First-principles data

[RS-DDH] LiTlHfF₆ (P312, No. 149): calculated E_g^dir = 8.900 eV
[r2SCAN+D4] ordered Ba₀.₅Ca₀.₅ (P4/mmm, No. 123): electronic DOS in a window of about ±0.2 eV centered on the Fermi energy = 1.695 states/eV per atom, average v_F = 2.418 10⁵ m/s
[PBEsol] Al₅N₂P₂Sb (R3m, No. 160), +0.75% uniaxial strain along [11-20]: strain energy = 0.353 meV per atom, uniaxial stress (+ tensile, − compressive) = 0.907 GPa
[r2SCAN-L] Zr₄TiNbN₆ (P3m1, No. 156) (remark: doubtful: it includes the strain energy of another functional's geometry): E_form = -1.73 eV per atom